[HSEsol] Na3Mo3Sb2As in P21/m: ΔE_f = -0.30 eV/atom
[r2SCAN] Ca3PbS4 in C2/m: ΔE_f = -2.00 eV/atom
[r2SCAN] Li5ScS4 in Pmmn: ΔE_f = -1.63 eV/atom
[r²SCAN+U] ZnCoVO4 in Imma: ΔE_f = -1.93 eV/atom
[HSEsol] K24Bi7AuCl48 in P-1: ΔE_f = -1.67 eV/atom
[HSE06] Ti5O7N2 in C2/m: ΔE_f = -2.76 eV/atom
[r2SCAN] CdZnGe2O6 in R-3: ΔE_f = -1.69 eV/atom
[r2SCAN] KCuPtS3 in C2/m: ΔE_f = -0.67 eV/atom
[r2SCAN] Ca2AsN in I4/mmm: ΔE_f = -1.09 eV/atom
[r²SCAN+D4] rhombohedral graphite (C) in R-3m: ΔE_f = 0.00 eV/atom [experiment: C (diamond, Fd-3m): formation enthalpy = 1.9 kJ/mol (from graphite)]
[r2SCAN] Ir2Ga2Al in I4/mmm: ΔE_f = -0.54 eV/atom
[r²SCAN+D4] TaTe2 (tantalum ditelluride) in C2/c: ΔE_f = -0.41 eV/atom
[r²SCAN+rVV10] Sr8ON4 in F-43m: ΔE_f = -1.02 eV/atom
[r2SCAN] La8Sc8SbAsSe20Br2 in P1: ΔE_f = -2.07 eV/atom
[r2SCAN] Ta4PtZn2 in Cmmm: ΔE_f = -0.28 eV/atom
[r2SCAN] Mg3S3Cl4 in Cm: ΔE_f = -1.53 eV/atom
[r2SCAN] AgAl2 in Fm-3m: ΔE_f = 0.00 eV/atom
[PBE0] Ag3CrF6 in R-3c: ΔE_f = -1.92 eV/atom
[r²SCAN+rVV10] HgMo2Te4 in P-3m1: ΔE_f = -0.25 eV/atom
[r²SCAN+U] Cu3HfTa3O11 in R-3c: ΔE_f = -2.63 eV/atom
[r2SCAN] Mg32TeSe25S6 in P-6m2: ΔE_f = -1.46 eV/atom
[r²SCAN+rVV10] BeGeTeO6 in P42nm: ΔE_f = -1.70 eV/atom
[r2SCAN] Cu11Au7Si2 in P4/mmm: ΔE_f = -0.03 eV/atom
[r2SCAN] Cd3Si2I6F8 in P-3: ΔE_f = -2.11 eV/atom